Computed values

## porous low-k organosilicate glass (SiCOH) with two methyl groups per three Si atoms (simulated as Si$_{27}$C$_{18}$O$_{45}$H$_{54}$), one NH3 molecule, most stable site in a single supercell, center 2.77 Å from the nearest unperturbed host atom, shortest guest–host distance d(H–O) = 2.31 Å, static
r²SCAN+rVV10 results
remark: the glass is a bond-switching model
7th highest harmonic normal-mode frequency of the gas species with the glass network fixed: 310 1/cm
8th highest harmonic normal-mode frequency of the gas species with the glass network fixed: 250 1/cm
9th highest harmonic normal-mode frequency of the gas species with the glass network fixed: 110 1/cm
10th highest harmonic normal-mode frequency of the gas species with the glass network fixed: 90 1/cm
11th highest harmonic normal-mode frequency of the gas species with the glass network fixed: 70 1/cm

## a-Si:H with 10 at.% H (H$_{12}$Si$_{108}$ model), one CO2 molecule, transition structure at the limiting constriction of one cell, ring size 16 (all Si), centered 1.52 Å from the closest atom of the pristine network, guest–host d$_{min}$ = 1.97 Å for C···H
r²SCAN+rVV10 results
remark: a learned potential made the glass; for the intact gas, which may also react with the glass
highest harmonic frequency from the guest-only partial Hessian: 2370 1/cm
2nd highest guest harmonic frequency in the frozen-host approximation: 1330 1/cm
3rd highest harmonic frequency of the guest (host atoms fixed): 570 1/cm
4th highest harmonic normal-mode frequency of the gas species with the glass network fixed: 490 1/cm
5th highest harmonic normal-mode frequency of the gas species with the glass network fixed: 290 1/cm
6th highest harmonic normal-mode frequency of the gas species with the glass network fixed: 200 1/cm

## amorphous SiOC (9 at.% C, no H, modeled as Si$_{42}$C$_{10}$O$_{64}$), one CO2 molecule, at one cell's bottleneck, in a ring of 6 Si, 2 C and 4 O atoms, centred 1.61 Å from the nearest atom of the undisturbed glass, closest contact O to O 2.32 Å, at the transition state
r²SCAN+rVV10 results
remark: the glass is a bond-switching model; for the intact gas, which may also react with the glass
highest harmonic frequency from the guest-only partial Hessian: 2390 1/cm
2nd highest guest harmonic frequency in the frozen-host approximation: 1340 1/cm
3rd highest harmonic frequency of the guest (host atoms fixed): 610 1/cm
4th highest harmonic normal-mode frequency of the gas species with the glass network fixed: 580 1/cm
5th highest harmonic normal-mode frequency of the gas species with the glass network fixed: 350 1/cm
6th highest harmonic normal-mode frequency of the gas species with the glass network fixed: 320 1/cm

## BPSG dielectric containing three boron and two phosphorus atoms per 14 silicon atoms (represented by Si$_{28}$B$_6$P$_4$O$_{75}$), one H2O molecule, most stable site in a single supercell, center 2.32 Å from the nearest unperturbed host atom, shortest guest–host distance d(H–O) = 1.54 Å, static
r²SCAN+rVV10 results
remark: the glass is a bond-switching model
highest harmonic frequency from the guest-only partial Hessian: 3440 1/cm
2nd highest guest harmonic frequency in the frozen-host approximation: 3000 1/cm
3rd highest harmonic frequency of the guest (host atoms fixed): 1660 1/cm
4th highest harmonic normal-mode frequency of the gas species with the glass network fixed: 930 1/cm
5th highest harmonic normal-mode frequency of the gas species with the glass network fixed: 810 1/cm
6th highest harmonic normal-mode frequency of the gas species with the glass network fixed: 660 1/cm

## Si$_{32}$C$_{16}$O$_{48}$H$_{32}$ supercell representing OSG (SiCOH) with one CH$_2$ bridge per three oxygen bridges, one CO molecule, most stable site in a single supercell, center 3.36 Å from the nearest unperturbed host atom, shortest guest–host distance d(C–H) = 2.92 Å, static
r²SCAN+rVV10 results
remark: the glass is a bond-switching model
highest harmonic frequency from the guest-only partial Hessian: 2190 1/cm
2nd highest guest harmonic frequency in the frozen-host approximation: 110 1/cm
3rd highest harmonic frequency of the guest (host atoms fixed): 70 1/cm
4th highest harmonic normal-mode frequency of the gas species with the glass network fixed: 60 1/cm
5th highest harmonic normal-mode frequency of the gas species with the glass network fixed: 40 1/cm

## Si$_4$O$_5$N$_2$ (amorphous), one Ar atom, bottleneck in one glass cell, saddle-point geometry, ring composition 8 Si + 4 N + 4 O, center-to-nearest-atom distance 1.83 Å in the unperturbed host, shortest contact r(Ar···O) = 2.45 Å
r²SCAN+rVV10 results
remark: a learned potential made the glass
highest harmonic frequency from the guest-only partial Hessian: 290 1/cm
2nd highest guest harmonic frequency in the frozen-host approximation: 260 1/cm

## glassy phosphosilicate network of composition Si$_{32}$P$_4$O$_{74}$ with 0.125 P atoms per Si, one He atom, bottleneck in one glass cell, saddle-point geometry, ring composition 9 Si + 1 P + 10 O, center-to-nearest-atom distance 2.21 Å in the unperturbed host, shortest contact r(He···O) = 2.41 Å
r²SCAN+rVV10 results
remark: the glass is a bond-switching model
highest harmonic frequency from the guest-only partial Hessian: 410 1/cm
2nd highest guest harmonic frequency in the frozen-host approximation: 260 1/cm

## hydrogenated a-SiCN containing 21 atom % H (Si$_{46}$N$_{32}$C$_{26}$H$_{28}$ supercell), one Kr atom, saddle point at one cell's bottleneck, ring of 6 Si + 3 C + 3 N, center 1.18 Å from the closest atom of the pristine glass, closest contact d(Kr–H) = 2.02 Å
r²SCAN+rVV10 results
remark: the glass is a bond-switching model
highest harmonic frequency from the guest-only partial Hessian: 230 1/cm
2nd highest guest harmonic frequency in the frozen-host approximation: 200 1/cm

## amorphous SiO2 of low density, one CH4 molecule, at one cell's lowest site, centred 3.45 Å from the nearest atom of the undisturbed glass, closest contact H to O 2.93 Å, at rest
r²SCAN+rVV10 results
remark: the glass is a bond-switching model
highest harmonic frequency from the guest-only partial Hessian: 3130 1/cm
2nd highest guest harmonic frequency in the frozen-host approximation: 3120 1/cm
3rd highest harmonic frequency of the guest (host atoms fixed): 3120 1/cm
4th highest harmonic normal-mode frequency of the gas species with the glass network fixed: 3010 1/cm
5th highest harmonic normal-mode frequency of the gas species with the glass network fixed: 1540 1/cm
6th highest harmonic normal-mode frequency of the gas species with the glass network fixed: 1540 1/cm

## hydrogenated a-SiCN containing 39 atom % H (Si$_{36}$N$_{22}$C$_{28}$H$_{54}$ supercell), one He atom, most stable site in a single supercell, center 2.82 Å from the nearest unperturbed host atom, shortest guest–host distance d(He–H) = 2.82 Å, static
r²SCAN+rVV10 results
remark: the glass is a bond-switching model
highest harmonic frequency from the guest-only partial Hessian: 100 1/cm
2nd highest guest harmonic frequency in the frozen-host approximation: 70 1/cm

## amorphous Al2SiO5, one Ar atom, at one cell's lowest site, centred 2.56 Å from the nearest atom of the undisturbed glass, closest contact Ar to O 2.73 Å, at rest
r²SCAN+rVV10 results
remark: a learned potential made the glass
highest harmonic frequency from the guest-only partial Hessian: 200 1/cm
2nd highest guest harmonic frequency in the frozen-host approximation: 100 1/cm
3rd highest harmonic frequency of the guest (host atoms fixed): 60 1/cm

## OSG (SiCOH) with one methyl group per three Si atoms (modeled as Si$_{30}$C$_{10}$O$_{55}$H$_{30}$), one He atom, saddle point at one simulation cell's bottleneck, Si13O13 ring, centered 1.6 Å from the closest atom of the pristine glass, closest contact He···H = 2.15 Å
r²SCAN+rVV10 results
remark: the glass is a bond-switching model
highest harmonic frequency from the guest-only partial Hessian: 320 1/cm
2nd highest guest harmonic frequency in the frozen-host approximation: 220 1/cm

## OSG (SiCOH) with one methyl group per Si atom (modeled as Si$_{22}$C$_{22}$O$_{33}$H$_{66}$), one CH4 molecule, static structure, most stable location in one simulation box, center-to-nearest-atom distance in undisturbed glass: 2.48 Å, shortest H···H contact: 2.23 Å
r²SCAN+rVV10 results
remark: the glass is a bond-switching model
13th highest harmonic normal-mode frequency of the gas species with the glass network fixed: 130 1/cm
14th highest harmonic normal-mode frequency of the gas species with the glass network fixed: 120 1/cm

## ZrSiO$_4$ (amorphous), one He atom, most stable site in a single supercell, center 2.53 Å from the nearest unperturbed host atom, shortest guest–host distance d(He–O) = 2.56 Å, static
r²SCAN+rVV10 results
remark: a learned potential made the glass
highest harmonic frequency from the guest-only partial Hessian: 270 1/cm
2nd highest guest harmonic frequency in the frozen-host approximation: 190 1/cm
3rd highest harmonic frequency of the guest (host atoms fixed): 130 1/cm

## hydrogenated amorphous carbon (a-C:H) with 36% H (modelled as C96H54), one H2O molecule, at one cell's bottleneck, in a ring of 21 C atoms, centred 1.31 Å from the nearest atom of the undisturbed glass, closest contact H to C 1.73 Å, at the transition state
r²SCAN+rVV10 results
remark: the glass is a bond-switching model; for the intact gas, which may also react with the glass
7th highest harmonic normal-mode frequency of the gas species with the glass network fixed: 240 1/cm
8th highest harmonic normal-mode frequency of the gas species with the glass network fixed: 170 1/cm

## Si$_{40}$C$_{44}$H$_{60}$ model of a-SiC:H at 42 at% H, one HCl molecule, transition-state geometry, bottleneck of one simulation cell, centered 1.82 Å from the nearest atom of the unperturbed host, shortest guest–host contact 1.23 Å (H···H)
r²SCAN+rVV10 results
remark: the glass is a bond-switching model; for the intact gas, which may also react with the glass; a lower path may be missing
highest harmonic frequency from the guest-only partial Hessian: 2240 1/cm
2nd highest guest harmonic frequency in the frozen-host approximation: 640 1/cm
3rd highest harmonic frequency of the guest (host atoms fixed): 540 1/cm
4th highest harmonic normal-mode frequency of the gas species with the glass network fixed: 250 1/cm
5th highest harmonic normal-mode frequency of the gas species with the glass network fixed: 190 1/cm